* Al2GaBP4 (Amm2, no. 38), Pb substituting for Al (PbAl), site fraction 1/8: hybrid DFT (HSE06) (remark: doubtful: it includes the strain energy of another functional's geometry) substitution energy E_sub 3.16 eV
* MgHgZnTe3 (Cm), (010) surface, 4.5 Å film: hybrid DFT (HSE06) surface formation energy 0.19 J/m²